Relaxed structures from a DFT study of a free-standing 1.9 nm thick (10-11) film of Re (P63/mmc); 18 atomic layers, both faces Re-terminated and cut 0.35 Å above the next layer

They can include metastable forms, forms that only their symmetry keeps from distorting, and reference structures, such as a clean host or a free molecule. Many lattices were held, and may come from another functional.

A film (18 Re atoms), relaxed in PBEsol:
18
Lattice="2.7583 0 0 1.3791 5.0611 0 0 0 32.2" pbc="T T F"
Re 1.379 4.267 7.634
Re 1.379 1.502 7.949
Re 2.758 3.052 9.647
Re 2.758 0.303 9.951
Re 1.379 1.95 11.74
Re 2.758 4.279 12.084
Re 2.758 0.807 13.836
Re 1.379 3.131 14.166
Re 2.758 4.747 15.926
Re 2.758 2.018 16.274
Re 1.379 3.634 18.034
Re 1.379 0.896 18.364
Re 2.758 2.485 20.116
Re 1.379 4.814 20.46
Re 1.379 1.4 22.249
Re 2.758 3.712 22.553
Re 2.758 0.202 24.251
Re 1.379 2.497 24.566

A film (18 Re atoms), relaxed in r2SCAN:
18
Lattice="2.7583 0 0 1.3791 5.0611 0 0 0 32.2" pbc="T T F"
Re 1.379 4.236 7.581
Re 1.379 1.539 7.895
Re 2.758 3.053 9.625
Re 2.758 0.302 9.902
Re 1.379 1.947 11.72
Re 2.758 4.289 12.055
Re 2.758 0.811 13.832
Re 1.379 3.129 14.145
Re 2.758 4.747 15.929
Re 2.758 2.018 16.271
Re 1.379 3.635 18.055
Re 1.379 0.892 18.368
Re 2.758 2.475 20.145
Re 1.379 4.818 20.48
Re 1.379 1.401 22.298
Re 2.758 3.711 22.575
Re 2.758 0.164 24.305
Re 1.379 2.528 24.619
